Computed values

| Crystal | Space group | System | Functional | Zinc-67 nuclear quadrupole coupling constant (NQCC) [MHz] | Spin density integrated over the atom's Voronoi cell [electrons] |
|---|---|---|---|---|---|
| beta-Ga2O3 | C2/m | Hf on Ga's site next to Zn on Ga's site, charge +1, spin 1/2, on the Ga site with 4 O at a mean 1.84 Å and the Ga site with 6 O at a mean 2.00 Å, about C1 symmetry, nucleus: Zn with 4 O at 1.90 to 1.98 Å, part of the defect, 1.98 Å from the atom with the most spin | DD-PBE0 on HSE06 geometries | 21.5 | 0.003 |
| ZnO (zinc oxide) | - | defect pair of a Cu-for-Zn substitution and a Na-for-Zn substitution, charge 0, spin 1, about Cs symmetry, nucleus: Zn with 4 O at 1.96 to 1.97 Å, 3.25 Å from the atom with the most spin, mean of 2 alike | PBEsol on HSE06 geometries | 5.81 | 0.012 |
| wurtzite AlN | P63mc | Ca on Al's site next to Zn on Al's site, charge 0, spin 1, about C1 symmetry, nucleus: Zn with 4 N at 1.98 to 2.04 Å, part of the defect, 3.96 Å from the atom with the most spin | r²SCAN on HSE06 geometries | 22.1 | 0.037 |